| compound | space group | system | theory | remark | result |
|---|---|---|---|---|---|
| RhAl (CsCl prototype), Σ3 (111)[1-10] symmetric tilt grain boundary, W on Al site | - | lowest-energy site, one solute atom per 0.61 nm² | r2SCAN meta-GGA | - | distance between the tungsten solute and its closest aluminum neighbor 2.45 Å; distance between the tungsten solute and its closest rhodium neighbor 2.56 Å; volume of the Voronoi polyhedron around the W solute 14.0 Å³ |
| SiI₂ adspecies on the Si-terminated (011) surface of PtSi (cell axes b < a < c) | - | - | rev-vdW-DF2 | - | shortest adsorbate-surface Si-Si bond length 2.45 Å; smallest bond length between Si of the adsorbate and Pt of the surface 2.48 Å; r_max(I–Si), adsorbate-internal bonds 2.54 Å |
| RuAl | Pm-3m | oxygen trapped by the ruthenium vacancy, 2 Al and 3 Ru around the oxygen atom | r2SCAN meta-GGA | not checked against measurements | binding energy of interstitial oxygen to the vacancy excluding ZPE (positive for attraction) 0.98 eV; E_bind(O_i–vacancy) incl. ZPE (attraction positive) 0.97 eV |
| pristine hexagonal La₂O₃(0001) | - | reaction LaCl3* + PEt3(g) → LaCl3(PEt3)* at a top La atom (originally bonded to 6 O), surface unit cell of 1.20 nm² | RPBE//r2SCAN+rVV10 | not checked against measurements; a state may be metastable | ΔE_rxn for the ligand-uptake step 0.31 eV |